{"compound": "O dangling bond (backed by one Hf) with added H near the interface of amorphous HfO2 on monolayer MoS2", "system": "2.0 Å into the amorphous HfO2 from interface 1", "method": "r2SCAN+rVV10", "remark": "one site in one model; a lower structure may be missing; not checked against measurements", "binding energy (positive if bound) relative to interstitial H 5.4 Å into the amorphous HfO2 (Fermi level at the VBM of monolayer MoS2) [eV]": 0.27, "binding energy (positive if bound) relative to interstitial H 5.4 Å into the amorphous HfO2 (Fermi level at mid-gap of monolayer MoS2) [eV]": 1.12, "binding energy (positive if bound) relative to interstitial H 5.4 Å into the amorphous HfO2 (Fermi level at the CBM of monolayer MoS2) [eV]": 1.12}